Computed values

Task: estimate the DFT-PBEsol result for orthorhombic W₂Mo₂Ge₃Si₅ (Amm2, orthorhombic).
Answer: volume per atom 14 Å^3/atom

Task: estimate the DFT-r2SCAN result for In3Li5O4 (P2).
Answer: average Li-site bond length (2 nearest neighbors) 1.845 angstrom